DFT results

Li6AsO5Cl (#216) / SevenNet-l3i5 (machine-learned potential) / energy of formation: -1.87 eV per atom
GdB12 (#225), +1% axial strain in the [110] direction / GGA-PBEsol / density: 4.533 g/cm³ / mean distance to the nearest neighbour: 1.804 Å / shortest distance from B to its first shell of neighbours: 1.712 Å / longest distance from B to its first shell of neighbours: 1.796 Å / mean transverse strain: -0.136 % [expt.: unstrained GdB12 (cubic, Fm-3m): density = 4.475 g/cm³ (theoretical density)]
epsilon-FeSi (P213), at 4 GPa / GGA-PBE / lowest optical phonon at the zone centre (negative if imaginary): 211.4 cm⁻¹
Au2Hf (#139) / GGA-PBE (remark: doubtful: it includes the strain energy of another functional's geometry) / energy of formation: -0.55 eV per atom
SnSi5C6 (#5) / GGA-PBEsol / volume: 11.1 Å³ per atom
TiSnTeSSe2, sheet, +2% biaxial strain in its plane / GGA-PBE / electron affinity: 5.52 eV
NbAl5 (P6322) / PET-MAD-S 1.6 (machine-learned potential) / lowest optical phonon at the zone centre (negative if imaginary): 123.6 cm⁻¹
GeSi3O8 (Pmm2) / rigid-ion Morse (force field) / volume: 8.6 Å³ per atom
HfZrO4 (Cmmm), at 8 GPa / GGA-PBEsol / volume: 12.1 Å³ per atom
BeS2 (#66), biaxially strained by +3% in the (001) plane / GGA-PBEsol / theoretical smallest direct gap: 1.004 eV
fct PtCo / MACE-MPA-0 (machine-learned potential) (remark: without LO-TO splitting) / top optical phonon: 190 cm⁻¹
Zr2Zn (#139) / SevenNet-0 (machine-learned potential) / volume: 20.9 Å³ per atom